{"formula": "triclinic K2U3O8(TeO3)2", "sg": "P-1, No. 2", "xc": "DFT (r2SCAN)", "electronic band gap at the r2SCAN level without SOC [eV]": 2.24}
{"formula": "cubic Ca3LaSb3", "sg": "P213, No. 198", "xc": "DFT (r2SCAN)", "electronic band gap at the r2SCAN level without SOC [eV]": 1.07}
{"formula": "C16H10HgN4O2", "sg": "P-1", "xc": "DFT (r2SCAN)", "electronic band gap at the r2SCAN level without SOC [eV]": 2.04}
{"formula": "CsCdP", "sg": "P4/nmm", "xc": "DFT (r2SCAN)", "electronic band gap at the r2SCAN level without SOC [eV]": 0.67}
{"formula": "Rb2BaHg2Se4", "sg": "C2/m", "xc": "DFT (r2SCAN)", "electronic band gap at the r2SCAN level without SOC [eV]": 1.18}
{"formula": "tetragonal MgGaAlTe4", "sg": "I-4, No. 82", "xc": "DFT (r2SCAN)", "electronic band gap at the r2SCAN level without SOC [eV]": 1.75}
{"formula": "cubic K2CuAsBr6", "sg": "Fm-3m, No. 225", "xc": "DFT (r2SCAN)", "electronic band gap at the r2SCAN level without SOC [eV]": 0.28}
{"formula": "orthorhombic Rb3BrF2", "sg": "Immm, No. 71", "xc": "DFT (r2SCAN)", "electronic band gap at the r2SCAN level without SOC [eV]": 5.17}
{"formula": "monoclinic C9H16BNS", "sg": "Cc, No. 9", "xc": "DFT (r2SCAN)", "electronic band gap at the r2SCAN level without SOC [eV]": 3.53}
{"formula": "cubic Ca2OsH6", "sg": "Fm-3m, No. 225", "xc": "DFT (r2SCAN)", "electronic band gap at the r2SCAN level without SOC [eV]": 3.10}
{"formula": "monoclinic RbAgLa2Br8", "sg": "P2/m, No. 10", "xc": "DFT (r2SCAN)", "electronic band gap at the r2SCAN level without SOC [eV]": 2.94}
{"formula": "cubic ordered K0.875Li0.125Si", "sg": "Pa-3, No. 205", "xc": "DFT (r2SCAN)", "electronic band gap at the r2SCAN level without SOC [eV]": 2.07}
{"formula": "K3Mg2PaO6", "sg": "C2/m", "xc": "DFT (r2SCAN)", "electronic band gap at the r2SCAN level without SOC [eV]": 3.69}
{"formula": "Na2LiInF6", "sg": "P21/c", "xc": "DFT (r2SCAN)", "electronic band gap at the r2SCAN level without SOC [eV]": 6.33}
{"formula": "triclinic C11H11ClN2O6S", "sg": "P-1, No. 2", "xc": "DFT (r2SCAN)", "electronic band gap at the r2SCAN level without SOC [eV]": 3.46}
{"formula": "monoclinic AgMgGaSe3", "sg": "Cm, No. 8", "xc": "DFT (r2SCAN)", "electronic band gap at the r2SCAN level without SOC [eV]": 0.77}
{"formula": "monoclinic Ag2In2SiSe6", "sg": "Cc, No. 9", "xc": "DFT (r2SCAN)", "electronic band gap at the r2SCAN level without SOC [eV]": 0.89, "experiment": "optical gap 1.72 eV (single crystal, 200 K)"}
{"formula": "tetragonal K2Ca2BiP", "sg": "P4mm, No. 99", "xc": "DFT (r2SCAN)", "electronic band gap at the r2SCAN level without SOC [eV]": 1.59}
{"formula": "AlSbSe3", "sg": "Cmc21", "xc": "DFT (r2SCAN)", "electronic band gap at the r2SCAN level without SOC [eV]": 1.66}
{"formula": "tetragonal BaMg2As2", "sg": "I4/mmm, No. 139", "xc": "DFT (r2SCAN)", "electronic band gap at the r2SCAN level without SOC [eV]": 0.93}
{"formula": "KYTi2O6", "sg": "C2/c", "xc": "DFT (r2SCAN)", "electronic band gap at the r2SCAN level without SOC [eV]": 4.50}
{"formula": "Na3LiTi2Se6", "sg": "C2/m", "xc": "DFT (r2SCAN)", "electronic band gap at the r2SCAN level without SOC [eV]": 0.83}
{"formula": "rhombohedral SnClF3", "sg": "R-3, No. 148", "xc": "DFT (r2SCAN)", "electronic band gap at the r2SCAN level without SOC [eV]": 2.82}
{"formula": "BaMgNiH4", "sg": "P213", "xc": "DFT (r2SCAN)", "electronic band gap at the r2SCAN level without SOC [eV]": 1.77}